wurtzite ZnO with Cd on 25% of the cation sites, (0001) film at -3% biaxial strain, one quasi-random Zn36Cd12O48 cell by r2SCAN+rVV10 → crystal density 6.279 g cm⁻³, effective polar phonon frequency normal to the c axis 393 cm⁻¹, effective polar phonon frequency (∥ c) 405 cm⁻¹
Gd,F-codoped t-Hf$_{0.5}$Zr$_{0.5}$O$_{2}$ (P42/nmc) with 12.5% Gd on the cation sublattice and 6.25% F on the anion sublattice, 0 GPa, Hf$_{14}$Zr$_{14}$Gd$_{4}$O$_{60}$F$_{4}$ quasirandom supercell, single configuration by r2SCAN+rVV10 → crystal density 8.256 g cm⁻³, effective polar optical phonon frequency 217 cm⁻¹